First-principles data

Compound; System; Method; Remark; Result
breaking of the Sn-O bond by HF(aq) in tin silicate modeled as the cluster Sn(OH)3-OSi(OH)3; 3 further explicit waters, etchant at 1 mol/L, an alternative to the lowest path found, a path on which the metal first binds the new group; r2SCAN-D4/SMD//B3LYP-D4; "this method missed its lab check; the metal has fewer neighbors than in many solids, so may react far more easily than its film; the metal may hold too few waters; ωB97M-V's barriers on metals are below measured ones; forms with a further bridge, which can be much lower, were left out"; Gibbs free energy barrier at 25 °C (largest rise from the reactants or any preceding minimum) 48.1 kJ/mol
Si–H bond-breaking reaction of the model silicon cluster SiH(SiH3)2-H with water in the aqueous phase; no further explicit waters, etchant at 1 mol/L, direct path with no adduct; PBE0-D3(BJ)/SMD//B3LYP-D4; this method missed its lab check; "Gibbs free energy barrier at 25 °C (largest rise from the reactants or any preceding minimum) 172.9 kJ/mol; decadic logarithm of the Eyring–Polanyi rate per bond in s⁻¹ at 25 °C in neat water -17.5"
the aqueous cleavage of the Si-H bond of Si(SiH3)(PH2)(OH)-H (a cluster model of silicon with phosphorus) by HF2⁻; 3 further explicit waters, etchant at 1 mol/L, associative path; r2SCAN-D4/SMD//B3LYP-D4; this method missed its lab check; "Gibbs free energy barrier at 25 °C (largest rise from the reactants or any preceding minimum) 49.7 kJ/mol; lg(k/s⁻¹) per bond from Eyring theory at 25 °C and c(etchant) = 1 mol/L 4.1"
rupture of the Si–N linkage upon HF2⁻ attack on SiF3–NHSiH3 (a molecular model of silicon nitride) in aqueous media; 3 further explicit waters, etchant at 1 mol/L, an alternative to the lowest path found, associative path; ωB97M-V/C-PCM//B3LYP-D4; "this method missed its lab check; the vibrations don't confirm a saddle; ωB97M-V's Si-N barriers are far below those from measured etch rates"; Gibbs free energy barrier at 25 °C (largest rise from the reactants or any preceding minimum) 30.1 kJ/mol
the aqueous cleavage of the Si-As bond of SiH2(OH)-AsH2 (a cluster model of arsenic-doped silicon) by HF; 3 further explicit waters, etchant at 1 mol/L, associative path; r2SCAN-D4/SMD//B3LYP-D4; this method missed its lab check; "Gibbs free energy barrier at 25 °C (largest rise from the reactants or any preceding minimum) 48.3 kJ/mol; lg(k/s⁻¹) per bond from Eyring theory at 25 °C and c(etchant) = 1 mol/L 4.3"
acid attack by aqueous H3O⁺ that hydrolyzes the Si-O bond of the Si oxynitride model cluster Si(NH2)(OH)2-OSiH3; 3 further explicit waters, etchant at 1 mol/L, an alternative to the lowest path found, associative path; r2SCAN-D4/SMD//B3LYP-D4; this method missed its lab check; Gibbs free energy barrier at 25 °C (largest rise from the reactants or any preceding minimum) 37.3 kJ/mol
OH⁻-induced silicon–oxygen bond cleavage in Si(OH)3–OB(OH)3⁻ (a molecular model of borosilicate glass) in aqueous medium; 3 further explicit waters, etchant at 1 mol/L, associative path; ωB97M-V/C-PCM//B3LYP-D4; "this method missed its lab check; continuum solvation is poor at so high a charge"; "Gibbs free energy barrier at 25 °C (largest rise from the reactants or any preceding minimum) 58.4 kJ/mol; lg(k/s⁻¹) per bond from Eyring theory at 25 °C and c(etchant) = 1 mol/L 2.6"
the aqueous cleavage of the Si-O bond of SiF3-OSiH3 (a cluster model of SiO2) by NH2O⁻; 3 further explicit waters, etchant at 1 mol/L, associative path; ωB97M-V/C-PCM//B3LYP-D4; this method missed its lab check; "Gibbs free energy barrier at 25 °C (largest rise from the reactants or any preceding minimum) 61.1 kJ/mol; lg(k/s⁻¹) per bond from Eyring theory at 25 °C and c(etchant) = 1 mol/L 2.1"
aqueous-phase rupture of the Si–O linkage in Si(OSiH3)2F-OSiH3, a cluster mimicking SiO2, by a pair of HF molecules; 3 further explicit waters, etchant at 1 mol/L, its parts already together, an alternative to the lowest path found, associative path; PBE0-D3(BJ)/SMD//B3LYP-D4; this method missed its lab check; Gibbs free energy barrier at 25 °C (largest rise from the reactants or any preceding minimum) 65.8 kJ/mol
aqueous cleavage of the Si-O bond of Si((CH2)3NH2)(OH)2-OSiH3 (a cluster model of a low-k film or a silane's monolayer) by water; 3 further explicit waters, in pure water, an alternative to the lowest path found, associative path; LC-ωPBE-D3(BJ)/SMD//B3LYP-D4; this method missed its lab check; Gibbs free energy barrier at 25 °C (largest rise from the reactants or any preceding minimum) 69.3 kJ/mol
Si–C bond cleavage by H3PO4 in the low-k organosilicate cluster model Si(OH)3-CH3 in aqueous solution; 3 further explicit waters, etchant at 1 mol/L, dissociative path; ωB97M-V/C-PCM//B3LYP-D4; this method missed its lab check; "Gibbs free energy barrier at 25 °C (largest rise from the reactants or any preceding minimum) 172.9 kJ/mol; lg(k/s⁻¹) per bond from Eyring theory at 25 °C and c(etchant) = 1 mol/L -17.5"
aqueous reaction of HF with BF2-OSi(OH)3 (a model cluster for borosilicate glass) that breaks the B–O bond; 3 further explicit waters, etchant at 1 mol/L, associative path; r2SCAN-D4/SMD//B3LYP-D4; "this method missed its lab check; rough, as its top isn't a saddle"; "Gibbs free energy barrier at 25 °C (largest rise from the reactants or any preceding minimum) 89.2 kJ/mol; lg(k/s⁻¹) per bond from Eyring theory at 25 °C and c(etchant) = 1 mol/L -2.8"
aqueous Si-Ge scission with OH⁻ as the etching species (SiH(SiH3)2-GeH3 cluster for SiGe); 3 further explicit waters, etchant at 1 mol/L, an alternative to the lowest path found, direct path with no adduct; r2SCAN-D4/SMD//B3LYP-D4; "this method missed its lab check; ωB97M-V's barriers for Ge and SiGe are far above those from measured etch rates"; Gibbs free energy barrier at 25 °C (largest rise from the reactants or any preceding minimum) 63.0 kJ/mol
aqueous-phase oxidation of Ge(SiH3)(OH)2-SiH3 (a model cluster for SiGe) with H2O2 at the Ge-Si bond; 6 further explicit waters, etchant at 1 mol/L, an alternative to the lowest path found, multistep oxidation; PBE0-D3(BJ)/SMD//B3LYP-D4; "this method missed its lab check; ωB97M-V's barriers for Ge and SiGe are far above those from measured etch rates"; Gibbs free energy barrier at 25 °C (largest rise from the reactants or any preceding minimum) 87.8 kJ/mol
solution-phase oxidation by HO2⁻ of the Si–Ge linkage in Si(GeH3)F2–GeH3 (a cluster mimicking SiGe, with water as solvent); 3 further explicit waters, etchant at 1 mol/L, multistep oxidation; r2SCAN-D4/SMD//B3LYP-D4; "this method missed its lab check; another path, with a much lower barrier, may be taken instead; ωB97M-V's barriers for Ge and SiGe are far above those from measured etch rates"; "Gibbs free energy barrier at 25 °C (largest rise from the reactants or any preceding minimum) 22.9 kJ/mol; lg(k/s⁻¹) per bond from Eyring theory at 25 °C and c(etchant) = 1 mol/L 8.8"
F⁻ attack on a Ge(GeH3)2(OH)-SiH3 cluster representing SiGe with Ge–Si bond rupture in aqueous medium; 3 further explicit waters, etchant at 1 mol/L, direct path with no adduct; ωB97M-V/C-PCM//B3LYP-D4; "this method missed its lab check; ωB97M-V's barriers for Ge and SiGe are far above those from measured etch rates"; "Gibbs free energy barrier at 25 °C (largest rise from the reactants or any preceding minimum) 136.6 kJ/mol; lg(k/s⁻¹) per bond from Eyring theory at 25 °C and c(etchant) = 1 mol/L -11.1"
Si–O bond scission in aqueous Si(OH)F2-OSiH3, a molecular model of SiO2, by H2O with the aid of HF; 3 further explicit waters, etchant at 1 mol/L, an alternative to the lowest path found, associative path; LC-ωPBE-D3(BJ)/SMD//B3LYP-D4; this method missed its lab check; Gibbs free energy barrier at 25 °C (largest rise from the reactants or any preceding minimum) 57.8 kJ/mol
HF-induced Si–N scission of Si(NHSiH3)(OSiH3)(OH)-NHSiH3 (SiON cluster model) in water; 3 further explicit waters, etchant at 1 mol/L, associative path; LC-ωPBE-D3(BJ)/SMD//B3LYP-D4; "this method missed its lab check; ωB97M-V's Si-N barriers are far below those from measured etch rates"; "Gibbs free energy barrier at 25 °C (largest rise from the reactants or any preceding minimum) 52.5 kJ/mol; lg(k/s⁻¹) per bond from Eyring theory at 25 °C and c(etchant) = 1 mol/L 3.6"
hydrolysis of the Si–Ge bond in the SiGe cluster model SiH(OH)2-GeH3 by H2O in aqueous solution; 3 further explicit waters, in pure water, an alternative to the lowest path found, direct path with no adduct; r2SCAN-D4/SMD//B3LYP-D4; "this method missed its lab check; ωB97M-V's barriers for Ge and SiGe are far above those from measured etch rates"; Gibbs free energy barrier at 25 °C (largest rise from the reactants or any preceding minimum) 67.1 kJ/mol
breaking of the Si–N linkage by the OH⁻ ion in water for hydrogen-rich nitride or polysilazane modeled as the SiH2(NH2)-NHSiH3 cluster; 3 further explicit waters, etchant at 1 mol/L, associative path; PBE0-D3(BJ)/SMD//B3LYP-D4; "this method missed its lab check; ωB97M-V's Si-N barriers are far below those from measured etch rates"; "Gibbs free energy barrier at 25 °C (largest rise from the reactants or any preceding minimum) 50.1 kJ/mol; lg(k/s⁻¹) per bond from Eyring theory at 25 °C and c(etchant) = 1 mol/L 4.0"
rupture of the Si–N linkage upon NH2O⁻ attack on Si(NH2)3–NH2 (a molecular model of silicon nitride) in aqueous media; 3 further explicit waters, etchant at 1 mol/L, associative path; LC-ωPBE-D3(BJ)/SMD//B3LYP-D4; "this method missed its lab check; ωB97M-V's Si-N barriers are far below those from measured etch rates"; "Gibbs free energy barrier at 25 °C (largest rise from the reactants or any preceding minimum) 58.3 kJ/mol; lg(k/s⁻¹) per bond from Eyring theory at 25 °C and c(etchant) = 1 mol/L 2.6"
aqueous cleavage of the Si-Si bond of Si(OH)-Si across the dimer of a nine-atom cage cut from Si(100) and capped with H (a cluster model of silicon) by water; 3 further explicit waters, in pure water, direct path with no adduct; PBE0-D3(BJ)/SMD//B3LYP-D4; "this method missed its lab check; a lower path may exist"; "Gibbs free energy barrier at 25 °C (largest rise from the reactants or any preceding minimum) 71.8 kJ/mol; decadic logarithm of the Eyring–Polanyi rate per bond in s⁻¹ at 25 °C in neat water 0.2"
the aqueous oxidation of the Si-H bond of Si(SiH3)3-H (a cluster model of silicon) by H2O2 with HCl; 3 further explicit waters, etchant at 1 mol/L, its parts already together, one-step oxidation; PBE0-D3(BJ)/SMD//B3LYP-D4; this method missed its lab check; "Gibbs free energy barrier at 25 °C (largest rise from the reactants or any preceding minimum) 117.2 kJ/mol; base-10 logarithm of the per-bond Eyring rate in s⁻¹ at 25 °C and a pre-associated etchant concentration of 1 mol L⁻¹ -7.7"
acid hydrolysis of the Si–N bond in the SiBN cluster model Si(NH2)3-NHBH2 by aqueous H3O⁺; 3 further explicit waters, etchant at 1 mol/L, associative path; PBE0-D3(BJ)/SMD//B3LYP-D4; "this method missed its lab check; probably overstates the barrier, as another protonated group would leave first; ωB97M-V's Si-N barriers are far below those from measured etch rates"; "Gibbs free energy barrier at 25 °C (largest rise from the reactants or any preceding minimum) 113.8 kJ/mol; lg(k/s⁻¹) per bond from Eyring theory at 25 °C and c(etchant) = 1 mol/L -7.1"